Simulation summary

Task: estimate the PBEsol on HSE06 geometries result for the C–vacancy complex (CB–VN) in boron nitride (F$\bar{4}$3m) (charge +1, spin 1/2, about C3v symmetry, nucleus: B with 4 N at 1.55 to 1.59 Å, 2.54 Å from the atom with the most spin, mean of 6 alike).
Answer: isotropic ¹¹B hyperfine coupling constant 1.48 MHz, axial part b of the boron-11 hyperfine tensor (where A∥ = a + 2b) 1.01 MHz, ¹¹B quadrupolar coupling constant C$_Q$ 0.42 MHz and net spin within the atom's Voronoi cell 0.002 electrons